Crystal, Case, Method, Remark, Spin-up minus spin-down electron count in the atom's Voronoi cell [electrons]
silicon-I, "N–Au defect pair (N(Si)–Au(Si)), charge 0, spin 1, about C3v symmetry, nucleus: Si with 3 Si at 2.34 Å and 1 Au at 2.41 Å, 2.41 Å from the atom with the most spin, mean of 3 alike", r²SCAN on HSE06 geometries, the ground state is unsure, 0.251